DFT results

orthorhombic SbVO$_{4}$ (Pbcn) by MACE-MPA-0 (machine-learned potential) -> cell volume per atom 14 A^3/atom